Calculated properties

ZnSnO3 (C2/m); LAK (remark: doubtful); directional harmonic mean hole mass ⟨1/mh*⟩⁻¹ 2.857 mₑ
rhombohedral AlGa3O8Zn2 (#166), +0.75% isotropic strain within the (0001) plane; PBEsol (remark: doubtful); directional harmonic mean hole mass ⟨1/mh*⟩⁻¹ 2.078 mₑ
Bi4PbSnTe8, two-dimensional (2D) nanosheet; GLLB-SC (remark: doubtful: the gap is so narrow that the bands may be inverted); directional harmonic mean hole mass ⟨1/mh*⟩⁻¹ 0.473 mₑ
rhombohedral BiLiO6Ti2 (#146); PBEsol; directional harmonic mean hole mass ⟨1/mh*⟩⁻¹ 1.952 mₑ
trigonal CdMg3O6Zn2 (#156); PBE; directional harmonic mean hole mass ⟨1/mh*⟩⁻¹ 0.828 mₑ; Voigt–Reuss–Hill shear modulus 37.01 GPa; Young's modulus E in the Hill approximation 100.1 GPa; C11 167.5 GPa; C12 88.51 GPa
rhombohedral Al2Se3 (#146), (0001) biaxial strain, ε∥ = +2.25%, ε⊥ = 0; r2SCAN; directional harmonic mean hole mass ⟨1/mh*⟩⁻¹ 1.465 mₑ; strain energy per atom 8.092 meV atom⁻¹; average in-plane stress (tensile positive) 2.208 GPa
Y3Sc4N7 (Cm); LAK; directional harmonic mean hole mass ⟨1/mh*⟩⁻¹ 0.382 mₑ
rhombohedral Fe3InO6 (#146); PBEsol; directional harmonic mean hole mass ⟨1/mh*⟩⁻¹ 1.724 mₑ; max. atomic spin moment ms 3.749 μ_B
Y3Sc2GaN6 (P3m1); GLLB-SC; directional harmonic mean hole mass ⟨1/mh*⟩⁻¹ 0.649 mₑ
rhombohedral AlBi2FeO6 (#146), cell parameters taken from ScBi2FeO6; PBE (remark: doubtful); directional harmonic mean hole mass ⟨1/mh*⟩⁻¹ 2.565 mₑ
triclinic CoCuH4O4 (#2); r²SCAN+rVV10 (remark: doubtful); directional harmonic mean hole mass ⟨1/mh*⟩⁻¹ 8.199 mₑ
In5AlP6 (P3m1); PBEsol+D3(BJ); directional harmonic mean hole mass ⟨1/mh*⟩⁻¹ 0.216 mₑ; Voigt–Reuss–Hill shear modulus 32.78 GPa; Young's modulus E in the Hill approximation 85.48 GPa; C11 119.0 GPa; C12 53.72 GPa
LaScAl2O6 (Fm-3m); RPBE; directional harmonic mean hole mass ⟨1/mh*⟩⁻¹ 0.739 mₑ
monoclinic InN2Sc (#12); LDA (remark: doubtful); directional harmonic mean hole mass ⟨1/mh*⟩⁻¹ 0.585 mₑ
monoclinic Bi4GeSe8Sn (#12); GLLB-SC; directional harmonic mean hole mass ⟨1/mh*⟩⁻¹ 0.216 mₑ
monoclinic CuC5N3H4S (#4), at 2 GPa; PBE+D3(BJ) (remark: doubtful); directional harmonic mean hole mass ⟨1/mh*⟩⁻¹ 1.440 mₑ
orthorhombic HfO4Si (#69); optB88-vdW (remark: doubtful); directional harmonic mean hole mass ⟨1/mh*⟩⁻¹ 1.794 mₑ
monoclinic Ge8Se3Te5 (#8); LDA; directional harmonic mean hole mass ⟨1/mh*⟩⁻¹ 0.300 mₑ
monoclinic S2Se2SiSn (#10); rev-vdW-DF2 (remark: doubtful); directional harmonic mean hole mass ⟨1/mh*⟩⁻¹ 0.975 mₑ
rhombohedral Ge4PbSe3Te2 (#160); PBEsol; directional harmonic mean hole mass ⟨1/mh*⟩⁻¹ 0.120 mₑ
monoclinic CdGe2N4Sn (#8); r2SCAN (remark: doubtful); directional harmonic mean hole mass ⟨1/mh*⟩⁻¹ 0.877 mₑ
hexagonal CdNaP (#186); PBE+D3(BJ) (remark: doubtful: the gap is so narrow that the bands may be inverted); directional harmonic mean hole mass ⟨1/mh*⟩⁻¹ 0.242 mₑ
tetragonal O4Sn3Zn (#99), cell parameters taken from CdSn3O4; PBE+D3(BJ); directional harmonic mean hole mass ⟨1/mh*⟩⁻¹ 1.050 mₑ
orthorhombic O5Ta2 (#25); PBE; directional harmonic mean hole mass ⟨1/mh*⟩⁻¹ 1.884 mₑ